DFT results

Formula, Space group, Functional, Result
V5WRu2, I4/mmm, r2SCAN, "unscreened plasma energy of the conduction electrons 5.13 eV; minimum principal-axis bare plasma energy ħω_p,min 4.58 eV; lowest volume plasmon energy E_p 11.05 eV; opaque-surface solar absorptance α_sol 36 %; fraction of daylight transmitted by a 10-nm-thick film 13 %; bandwidth of hyperbolic dispersion 0.00 eV"
Mg2NbPt9, P4/mmm, r2SCAN, "unscreened plasma energy of the conduction electrons 4.11 eV; minimum principal-axis bare plasma energy ħω_p,min 3.58 eV; opaque-surface solar absorptance α_sol 37 %; fraction of daylight transmitted by a 10-nm-thick film 11 %; bandwidth of hyperbolic dispersion 0.00 eV; ⟨ε_2^inter⟩ (800–2500 nm) 37"
WCr4Ga, F-43m, r2SCAN, unscreened plasma energy of the conduction electrons 4.65 eV; lowest volume plasmon energy E_p 18.47 eV; Q_LSP (−ε′/ε″) at 633 nm 0.08; opaque-surface solar absorptance α_sol 38 %; fraction of daylight transmitted by a 10-nm-thick film 12 %; ⟨ε_2^inter⟩ (800–2500 nm) 34
Li13Cd3, Amm2, r2SCAN, "unscreened plasma energy of the conduction electrons 4.85 eV; minimum principal-axis bare plasma energy ħω_p,min 4.65 eV; lowest volume plasmon energy E_p 8.14 eV; Q_LSP (−ε′/ε″) at 633 nm 2.7; opaque-surface solar absorptance α_sol 17 %; fraction of daylight transmitted by a 10-nm-thick film 53 %"
YbFe6Ge6, P6/mmm, r2SCAN, "unscreened plasma energy of the conduction electrons 1.70 eV; minimum principal-axis bare plasma energy ħω_p,min 1.62 eV; lowest volume plasmon energy E_p 18.43 eV; opaque-surface solar absorptance α_sol 46 %; fraction of daylight transmitted by a 10-nm-thick film 22 %; bandwidth of hyperbolic dispersion 0.00 eV"
Zr10Ge6C, P-31m, r2SCAN, "unscreened plasma energy of the conduction electrons 2.41 eV; minimum principal-axis bare plasma energy ħω_p,min 1.84 eV; lowest volume plasmon energy E_p 17.78 eV; opaque-surface solar absorptance α_sol 50 %; fraction of daylight transmitted by a 10-nm-thick film 26 %; bandwidth of hyperbolic dispersion 0.00 eV"
La2NS, R-3m, r2SCAN, "unscreened plasma energy of the conduction electrons 3.94 eV; minimum principal-axis bare plasma energy ħω_p,min 3.71 eV; lowest volume plasmon energy E_p 1.84 eV; interband absorption edge 0.40 eV; width of the transparent window on the high-energy side of the plasmon 0.00 eV; opaque-surface solar absorptance α_sol 57 %"
Hf2NbRu3, P4/mmm, r2SCAN, "unscreened plasma energy of the conduction electrons 3.82 eV; minimum principal-axis bare plasma energy ħω_p,min 2.70 eV; lowest volume plasmon energy E_p 15.36 eV; opaque-surface solar absorptance α_sol 44 %; fraction of daylight transmitted by a 10-nm-thick film 18 %; bandwidth of hyperbolic dispersion 0.00 eV"
Sr2NiIr2, Immm, r2SCAN, "unscreened plasma energy of the conduction electrons 5.21 eV; minimum principal-axis bare plasma energy ħω_p,min 1.22 eV; lowest volume plasmon energy E_p 9.20 eV; Q_LSP (−ε′/ε″) at 633 nm 0.06; opaque-surface solar absorptance α_sol 47 %; fraction of daylight transmitted by a 10-nm-thick film 34 %"
Sc2MgPd4Sn, R-3m, r2SCAN, "unscreened plasma energy of the conduction electrons 4.35 eV; minimum principal-axis bare plasma energy ħω_p,min 3.73 eV; lowest volume plasmon energy E_p 12.00 eV; Q_LSP (−ε′/ε″) at 633 nm 0.52; opaque-surface solar absorptance α_sol 40 %; fraction of daylight transmitted by a 10-nm-thick film 50 %"
YRh2Sn, P63/mmc, r2SCAN, "unscreened plasma energy of the conduction electrons 4.08 eV; minimum principal-axis bare plasma energy ħω_p,min 3.31 eV; lowest volume plasmon energy E_p 13.11 eV; Q_LSP (−ε′/ε″) at 633 nm 0.35; opaque-surface solar absorptance α_sol 40 %; fraction of daylight transmitted by a 10-nm-thick film 28 %"
NiPt3Zn4, I4/mmm, r2SCAN, "unscreened plasma energy of the conduction electrons 7.00 eV; minimum principal-axis bare plasma energy ħω_p,min 6.22 eV; lowest volume plasmon energy E_p 15.08 eV; Q_LSP (−ε′/ε″) at 633 nm 0.41; opaque-surface solar absorptance α_sol 35 %; fraction of daylight transmitted by a 10-nm-thick film 29 %"
SrSn, Cmcm, r2SCAN, "unscreened plasma energy of the conduction electrons 2.07 eV; minimum principal-axis bare plasma energy ħω_p,min 1.60 eV; lowest volume plasmon energy E_p 11.15 eV; opaque-surface solar absorptance α_sol 58 %; fraction of daylight transmitted by a 10-nm-thick film 26 %; bandwidth of hyperbolic dispersion 0.06 eV"
CaLa2Au2, P4/mbm, r2SCAN, unscreened plasma energy of the conduction electrons 2.92 eV; lowest volume plasmon energy E_p 11.16 eV; Q_LSP (−ε′/ε″) at 633 nm 0.69; opaque-surface solar absorptance α_sol 37 %; fraction of daylight transmitted by a 10-nm-thick film 41 %; bandwidth of hyperbolic dispersion 0.00 eV
Ba2Pt6ZnP, R-3m, r2SCAN, "unscreened plasma energy of the conduction electrons 2.78 eV; minimum principal-axis bare plasma energy ħω_p,min 1.53 eV; lowest volume plasmon energy E_p 20.64 eV; opaque-surface solar absorptance α_sol 48 %; fraction of daylight transmitted by a 10-nm-thick film 25 %; bandwidth of hyperbolic dispersion 0.00 eV"
Ni6SnSi, P4/mmm, r2SCAN, unscreened plasma energy of the conduction electrons 1.98 eV; lowest volume plasmon energy E_p 18.10 eV; Q_LSP (−ε′/ε″) at 633 nm 0.61; opaque-surface solar absorptance α_sol 34 %; fraction of daylight transmitted by a 10-nm-thick film 22 %; bandwidth of hyperbolic dispersion 0.00 eV
Mg2PtGa2, C2/m, r2SCAN, "unscreened plasma energy of the conduction electrons 5.91 eV; minimum principal-axis bare plasma energy ħω_p,min 4.55 eV; lowest volume plasmon energy E_p 14.14 eV; Q_LSP (−ε′/ε″) at 633 nm 0.77; opaque-surface solar absorptance α_sol 29 %; fraction of daylight transmitted by a 10-nm-thick film 29 %"
Zr6Ni16Ga7, Fm-3m, r2SCAN, unscreened plasma energy of the conduction electrons 2.50 eV; lowest volume plasmon energy E_p 16.19 eV; Q_LSP (−ε′/ε″) at 633 nm 0.25; opaque-surface solar absorptance α_sol 38 %; fraction of daylight transmitted by a 10-nm-thick film 22 %; ⟨ε_2^inter⟩ (800–2500 nm) 48
TiNi4Ga3, P4/mmm, r2SCAN, "unscreened plasma energy of the conduction electrons 4.77 eV; minimum principal-axis bare plasma energy ħω_p,min 4.58 eV; lowest volume plasmon energy E_p 16.33 eV; opaque-surface solar absorptance α_sol 46 %; fraction of daylight transmitted by a 10-nm-thick film 21 %; bandwidth of hyperbolic dispersion 0.00 eV"
NbSnSb, Fmmm, r2SCAN, "unscreened plasma energy of the conduction electrons 2.95 eV; minimum principal-axis bare plasma energy ħω_p,min 2.71 eV; lowest volume plasmon energy E_p 16.73 eV; opaque-surface solar absorptance α_sol 48 %; fraction of daylight transmitted by a 10-nm-thick film 18 %; bandwidth of hyperbolic dispersion 0.00 eV"
Y5Pd4Ga, P4/mmm, r2SCAN, "unscreened plasma energy of the conduction electrons 4.83 eV; minimum principal-axis bare plasma energy ħω_p,min 3.97 eV; lowest volume plasmon energy E_p 11.27 eV; Q_LSP (−ε′/ε″) at 633 nm 0.40; opaque-surface solar absorptance α_sol 41 %; fraction of daylight transmitted by a 10-nm-thick film 39 %"
NdScGe, I4/mmm, r2SCAN, "unscreened plasma energy of the conduction electrons 2.18 eV; minimum principal-axis bare plasma energy ħω_p,min 1.48 eV; lowest volume plasmon energy E_p 14.07 eV; opaque-surface solar absorptance α_sol 54 %; fraction of daylight transmitted by a 10-nm-thick film 29 %; bandwidth of hyperbolic dispersion 0.00 eV"
BiPd3O6, Cmmm, r2SCAN, "unscreened plasma energy of the conduction electrons 2.31 eV; minimum principal-axis bare plasma energy ħω_p,min 1.92 eV; lowest volume plasmon energy E_p 8.44 eV; opaque-surface solar absorptance α_sol 63 %; fraction of daylight transmitted by a 10-nm-thick film 38 %; bandwidth of hyperbolic dispersion 0.00 eV"
NiPd2Cu, Fm-3m, r2SCAN, unscreened plasma energy of the conduction electrons 5.41 eV; Q_LSP (−ε′/ε″) at 633 nm 0.69; opaque-surface solar absorptance α_sol 30 %; fraction of daylight transmitted by a 10-nm-thick film 23 %; ⟨ε_2^inter⟩ (800–2500 nm) 43